Simulation summary

crystal  space group  method  Frohlich constant for electrons  polaronic binding energy of a conduction electron [meV]  polaron mass for electrons [m0]  hole Fröhlich parameter α$_{h}$  average LO phonon energy [meV]
potassium silver carbonate  Ibca, No. 73  DFT-r2SCAN  4.30  169  6.3  5.69  37